DFT results

Task: estimate the hybrid DFT (HSE06) result for a (1 0 0)-oriented surface of C20H26O16Zn2 (space group P-1, no. 2) (Zn termination above O, from the bulk band edges).
Answer: electron affinity 3.10 eV

Q: What does r2SCAN+rVV10 give for a (1 0 0)-oriented surface of WO(SO4)2 (space group P2_1/c, no. 14) (O termination above O, from the bulk band edges)?
A: The electron affinity is 5.20 eV.

Task: estimate the hybrid DFT (HSE06) result for a (1 0 0)-oriented surface of orthorhombic LuAP (2 O termination above Lu, from the bulk band edges).
Answer: electron affinity 0.04 eV

Task: estimate the DFT (r2SCAN) result for a (1 0 2)-oriented surface of Bi2Cu2O2TeSe (space group P4mm, no. 99) (Cu termination above O and Se, from the bulk band edges).
Answer: electron affinity 4.17 eV

Q: What does r2SCAN+rVV10 give for the (101) surface of C3H8Cl5N2NaO2Os (space group P-1) (ending in H over O, from the bulk band edges)?
A: The electron affinity is 5.05 eV.

Q: What does hybrid DFT (HSE06) give for a (11-20)-oriented surface of La3CuSiS7 (space group P6_3, no. 173) (La termination above LaS, from the bulk band edges)?
A: The electron affinity is 1.88 eV.

Task: estimate the hybrid DFT (HSE06) result for a (1 1 -1)-oriented surface of C14H26Cu2N4O10 (space group P-1, no. 2) (H (out of HO) termination above O (out of HO) and H2O, from the bulk band edges).
Answer: electron affinity 2.94 eV

Task: estimate the hybrid DFT (HSE06) result for the (001) surface of Ba2P6O17 (space group P21) (ending in half a plane of O over O, half a plane of P, O, O, half a plane of O and O, from the bulk band edges).
Answer: electron affinity 2.10 eV

Q: What does hybrid DFT (HSE06) give for a (0 0 1)-oriented surface of ZnInGaO4 (indium gallium zinc oxide) (space group Cmcm, no. 63) (half a plane of InO2 termination above ZnGaO2, from the bulk band edges)?
A: The electron affinity is 4.11 eV.

Q: What does DFT (r2SCAN) give for a (1 1 -1)-oriented surface of CuGaTeS (space group Cc, no. 9) (Cu termination above S, from the bulk band edges)?
A: The electron affinity is 4.21 eV.

Task: estimate the r2SCAN+U result for a (11-20)-oriented surface of Ni2GaSbO6 (space group R3, no. 146) (O termination above O and O, from the bulk band edges).
Answer: electron affinity 5.67 eV

Task: estimate the DFT (r2SCAN) result for the (101) surface of Ag2GaBSe4 (space group I-4) (ending in Se over Ga, from the bulk band edges).
Answer: electron affinity 4.27 eV

Q: What does r2SCAN+rVV10 give for the (130) surface of HfS3 (space group Cmcm) (ending in S over S (out of HfS), Hf (out of HfS), S and S, from the bulk band edges)?
A: The electron affinity is 4.60 eV.

Q: What does DFT (r2SCAN) give for a (1 1 0)-oriented surface of Ho3GaS6 (space group Cmc2_1, no. 36) (S termination above Ho, S and S, from the bulk band edges) (remark: 4f levels left out)?
A: The electron affinity is 3.59 eV.

Q: What does r2SCAN+U give for a (1 0 0)-oriented surface of A-site-ordered perovskite ErCu3Fe4O12 (half a plane of Fe termination above 2 O, from the bulk band edges) (remark: 4f levels left out)?
A: The electron affinity is 5.63 eV.

Task: estimate the hybrid DFT (HSE06) result for a (1 0 0)-oriented surface of ordered In0.25Al0.75As (space group P-43m, no. 215) (Al (out of InAl) termination above 2 As, from the bulk band edges).
Answer: electron affinity 3.95 eV